DFT results

According to r2SCAN+rVV10, P (phosphorus) (space group Cmce) (black-phosphorus-type structure, axes a < c < b, in tension along [100], other stresses relaxed) has an energy relative to the unstrained structure at 1% tensile strain of 1.1 meV atom⁻¹, an energy relative to the unstrained structure at 2.5% tensile strain of 6.4 meV atom⁻¹, an energy relative to the unstrained structure at 5% tensile strain of 23.1 meV atom⁻¹, an energy relative to the unstrained structure at 7.5% tensile strain of 46.9 meV atom⁻¹, an energy relative to the unstrained structure at 10% tensile strain of 75.2 meV atom⁻¹ and an energy relative to the unstrained structure at 12.5% tensile strain of 107.2 meV atom⁻¹.

According to r2SCAN, CdSe (cadmium selenide) (space group P63mc) (wurtzite structure, in shear on (0001) along [1-100], other stresses relaxed) has an E_strain at shear strain γ = 1.4% of 0.2 meV atom⁻¹, an E_strain at shear strain γ = 3.5% of 1.4 meV atom⁻¹, an E_strain at shear strain γ = 7% of 5.6 meV atom⁻¹, an E_strain at shear strain γ = 10.5% of 12.5 meV atom⁻¹, an E_strain at shear strain γ = 14% of 21.8 meV atom⁻¹ and an E_strain at shear strain γ = 17.5% of 33.2 meV atom⁻¹.

According to r2SCAN, TaAl3 (tantalum trialuminide) (space group I4/mmm) (D022 structure, in compression along [110], other stresses relaxed) (remark: past the first instability in r2SCAN) has an energy increase ΔE over the unstrained state at 26% compressive strain of 2516.8 meV atom⁻¹, an energy increase ΔE over the unstrained state at 28% compressive strain of 3134.9 meV atom⁻¹ and an energy increase ΔE over the unstrained state at 30% compressive strain of 3867.3 meV atom⁻¹.

At the r2SCAN level, BeO (beryllium oxide) (space group P63mc) (wurtzite structure, in shear on (10-10) along [-12-10], other stresses relaxed) shows an E_strain at shear strain γ = 1.4% of 0.7 meV atom⁻¹, an E_strain at shear strain γ = 3.5% of 4.3 meV atom⁻¹, an E_strain at shear strain γ = 7% of 17.1 meV atom⁻¹, an E_strain at shear strain γ = 10.5% of 37.8 meV atom⁻¹, an E_strain at shear strain γ = 14% of 65.5 meV atom⁻¹ and an E_strain at shear strain γ = 17.5% of 98.9 meV atom⁻¹.

According to r2SCAN, SiC (silicon carbide) (space group F-43m) (in biaxial tension in (111), equal strains in the plane, free along its normal) has an elastic strain energy per atom under a biaxial strain of 0.8% of 2.5 meV atom⁻¹, an elastic strain energy per atom under a biaxial strain of 2% of 15.2 meV atom⁻¹, an elastic strain energy per atom under a biaxial strain of 4% of 57.9 meV atom⁻¹, an elastic strain energy per atom under a biaxial strain of 6% of 124.2 meV atom⁻¹, an elastic strain energy per atom under a biaxial strain of 8% of 210.2 meV atom⁻¹ and an elastic strain energy per atom under a biaxial strain of 10% of 312.5 meV atom⁻¹.

At the r2SCAN level, HfO2 (hafnia) (space group Pca21) (polar orthorhombic structure, axes b < c < a, in shear on (001) along [100], other stresses relaxed) shows an E_strain at shear strain γ = 1.4% of 0.7 meV atom⁻¹, an E_strain at shear strain γ = 3.5% of 4.1 meV atom⁻¹, an E_strain at shear strain γ = 5.2% of 9.0 meV atom⁻¹, an E_strain at shear strain γ = 6.1% of 12.1 meV atom⁻¹, an E_strain at shear strain γ = 7% of 15.4 meV atom⁻¹ and an E_strain at shear strain γ = 7.4% of 17.2 meV atom⁻¹.

According to r2SCAN, GeTe (space group R3m) (polar rhombohedral structure, in compression along [0001], other stresses relaxed) (remark: past the first instability in r2SCAN) has an energy increase ΔE over the unstrained state at 20% compressive strain of 137.9 meV atom⁻¹, an energy increase ΔE over the unstrained state at 22% compressive strain of 164.6 meV atom⁻¹, an energy increase ΔE over the unstrained state at 24% compressive strain of 193.0 meV atom⁻¹, an energy increase ΔE over the unstrained state at 26% compressive strain of 224.1 meV atom⁻¹, an energy increase ΔE over the unstrained state at 28% compressive strain of 257.7 meV atom⁻¹ and an energy increase ΔE over the unstrained state at 30% compressive strain of 294.6 meV atom⁻¹.

At the r2SCAN level, NiAl (nickel monoaluminide) (space group Pm-3m) (in shear on (001) along [100], other stresses relaxed) shows an E_strain at shear strain γ = 1.4% of 0.9 meV atom⁻¹, an E_strain at shear strain γ = 3.5% of 5.9 meV atom⁻¹, an E_strain at shear strain γ = 7% of 23.8 meV atom⁻¹, an E_strain at shear strain γ = 10.5% of 53.3 meV atom⁻¹, an E_strain at shear strain γ = 14% of 93.1 meV atom⁻¹ and an E_strain at shear strain γ = 17.5% of 141.5 meV atom⁻¹.

According to r2SCAN, an ordered alloy with Cr on 1 of 16 Mo sites in Mo (space group Im-3m) (neutral Mo15Cr cell of symmetry Pm-3m, in tension along [100], other stresses relaxed) (remark: run without spin, though a magnetic state lies lower at the highest stress) has an energy relative to the unstrained structure at 12.5% tensile strain of 224.6 meV atom⁻¹, an energy relative to the unstrained structure at 13.8% tensile strain of 258.4 meV atom⁻¹ and an energy relative to the unstrained structure at 15% tensile strain of 290.9 meV atom⁻¹.

At the r2SCAN level, ZnSe (zinc selenide) (space group F-43m) (in shear on (111) along [11-2], other stresses relaxed) shows an E_strain at shear strain γ = 42% of 178.7 meV atom⁻¹, an E_strain at shear strain γ = 45.5% of 202.2 meV atom⁻¹, an E_strain at shear strain γ = 49% of 226.2 meV atom⁻¹, an E_strain at shear strain γ = 52.5% of 250.4 meV atom⁻¹, an E_strain at shear strain γ = 56% of 274.3 meV atom⁻¹ and an E_strain at shear strain γ = 59.5% of 297.3 meV atom⁻¹.

According to r2SCAN, ZrO2 (zirconium dioxide) (space group P21/c) (baddeleyite structure, axes a < b < c, β = 99°, in shear on (011) along [100], other stresses relaxed) has an E_strain at shear strain γ = 1.4% of 0.7 meV atom⁻¹, an E_strain at shear strain γ = 3.5% of 4.3 meV atom⁻¹, an E_strain at shear strain γ = 7% of 16.9 meV atom⁻¹, an E_strain at shear strain γ = 10.5% of 37.2 meV atom⁻¹, an E_strain at shear strain γ = 12.2% of 50.0 meV atom⁻¹ and an E_strain at shear strain γ = 14% of 64.0 meV atom⁻¹.

At the r2SCAN level, W (tungsten) (space group Pm-3n) (A15 structure, in shear on (001) along [010], other stresses relaxed) shows an E_strain at shear strain γ = 21% of 233.3 meV atom⁻¹, an E_strain at shear strain γ = 24.5% of 310.4 meV atom⁻¹, an E_strain at shear strain γ = 28% of 391.3 meV atom⁻¹, an E_strain at shear strain γ = 31.5% of 472.3 meV atom⁻¹, an E_strain at shear strain γ = 35% of 552.4 meV atom⁻¹ and an E_strain at shear strain γ = 38.5% of 631.4 meV atom⁻¹.